Simulation summary

[ωB97M-V on a saddle from the learned potential OrbMol-v2] PtCl₂(CO)₂ + CH₃SH → Pt(CH₃S)Cl(CO)₂ + HCl (gas-phase protonolysis) (remark: not checked against measurements; DFT didn't confirm this saddle): singlet TS electronic energy with respect to the isolated reactants = 38.5 kJ mol⁻¹
[ωB97M-V on a saddle from the learned potential OrbMol-v2] vapor-phase oxidative addition (OA) step CoCl₂ + HI → CoHCl₂I (remark: not checked against measurements; DFT didn't confirm this saddle): transition-state electronic energy relative to the separated reactants (quartet path) = 185.0 kJ/mol
[r²SCAN-D4 on a saddle from the learned potential OrbMol-v2] W(NH₂)Br₄ + NH₃ → W(NH₂)₂Br₃ + HBr (gas-phase protonolysis) (remark: not checked against measurements; DFT didn't confirm this saddle; strong spin-orbit coupling is left out): E_elec(TS) − E_elec(separated reactants) on the doublet surface = 19.0 kJ mol⁻¹
[r²SCAN-D4 on a saddle from the learned potential OrbMol-v2] gas-phase ligand-exchange reaction Ru(CH₃)₂Cl₂ + Al(CH₃)₃ → Ru(CH₃)₃Cl + Al(CH₃)₂Cl (remark: not checked against measurements; DFT didn't confirm this saddle): singlet TS electronic energy with respect to the isolated reactants = -45.7 kJ mol⁻¹